Simulation summary

Compound & Case & Functional & Remark & Co-adsorption energy of both molecules before reaction (negative if bound) [eV] & Reaction energy (from the separated reactants to the separated products) [eV] & Reaction energy (from the separated reactants to the adsorbed products, before desorption) [eV] & Desorption energy of the gaseous product [eV] \\
\hline
Ge(110) surface with each topmost Ge atom bonded to one H atom & etch step (*Ge)(*GeH)2GeF + HF(g) + H2O(g) → (*GeH)2GeF2 + *GeH + H2O(g) (HF breaking the Ge-Ge back bond, with H2O as the proton's relay), simulation cell of 1.36 nm² & RPBE//r2SCAN+rVV10 & not checked against measurements & -0.47 & 0.17 & 0.60 & -0.42 \\